First-principles data

ordered Ba0.25Sr0.75O [Pm-3m, #221], (001) biaxial strain, ε = +1% / LDA+SOC / calculated band gap 1.99 eV
In2GaAl2P5 [I-4m2] / HSE / calculated band gap 2.25 eV
VNbRh6 [P4/mmm, #123] / r²SCAN+SOC / calculated band gap 0.00 eV
TiRhPdAg [Pmmm], on the lattice of ZrRhPdAg / HSE12 / calculated band gap 0.00 eV
CuBiS2 [Pnma, #62] / HISS / calculated band gap 1.60 eV; vs experimental value: band gap 1.65 eV
BaAu2BP [I4mm, #107] / OFR2 / calculated band gap 0.00 eV
Re7Os [P-6m2] / LAK / calculated band gap 0.00 eV
NiPtSn2 [P-3m1, #164] / HSE / calculated band gap 0.00 eV
La2Zn2PSbO2 [P4mm, #99] / GAM / calculated band gap 0.23 eV
NaScRuH6 [F-43m, #216], in the NaYRuH6 lattice / HSE / calculated band gap 3.61 eV
CsHS [P21/m], -0.5% biaxial strain in the (010) plane / DD-RSH-CAM / calculated band gap 6.02 eV
MoSi2-type Zr2Pd, [110]–[001] shear strain: +3% / HSE / calculated band gap 0.00 eV
RuAl3 [P4_2/mnm, #136] / r²SCAN / calculated band gap 0.26 eV
CuAlSO [P2/m, #10] / HSE / calculated band gap 1.62 eV
ZnWS4 [P2/c] / r²SCANh / calculated band gap 0.21 eV
V2MoCr [F-43m, #216] / HSE12s / calculated band gap 0.00 eV
BaSr2TiSn2O9 [P3m1] / SCAN / calculated band gap 3.44 eV
baddeleyite (ZrO2) / GGA-PBEsol / calculated band gap 3.57 eV; vs experimental value: band gap 5.83 eV (monoclinic, direct)
ZrNb2W [P4/mmm, #123] / HSE / calculated band gap 0.00 eV
SnSb2O6 [C2/c, #15] / HSE / calculated band gap 0.60 eV
GeTiO4 [P2/c, #13] / r²SCAN / calculated band gap 2.74 eV
ordered In0.25Al0.75Sb [I-42m, #121], (100) biaxial strain, ε = +1% / HSE / calculated band gap 1.48 eV
AuAlS2 [R-3m, #166] / DD-PBE0 / calculated band gap 2.35 eV
TiSnPtS6 [P3m1, #156], [1-100]–[11-20] shear strain: +3.6% / rVV10 (remark: doubtful: the cells may differ in a second way, such as a distortion that only some of them made, so their differences needn't come from the stated change) / calculated band gap 0.23 eV